We ran HISS on V_O near the a-SiO₂/β-Ga₂O₃(010) interface (5.3 Å into the β-Ga₂O₃ layer from interface 1, site with 3 gallium neighbours) (remark: one site in one model; a metastable level in HSE06; the same calculation in HSE06 missed its lab check) and found that its ε(+2/+1) above the β-Ga₂O₃ valence band maximum is 3.97 eV and its ε(+1/0) above the β-Ga₂O₃ valence band maximum is 3.22 eV.
When an O vacancy with 2 N in place of 2 O beside it near the interface of amorphous Al2O3 on β-Ga2O3(-201) (1.1 Å into the a-Al₂O₃ from interface 1) is calculated with HISS (remark: one site in one model; a metastable level in HSE06; involves a charge at which two N have bonded as N2 or its anion; the defect moves or rebonds away from this site; includes a wider rearrangement of the stack; the same calculation in HSE06 missed its lab check), the ε(+4/+3) above the β-Ga₂O₃ valence band maximum is 1.43 eV and the ε(+2/+1) above the β-Ga₂O₃ valence band maximum is 3.97 eV.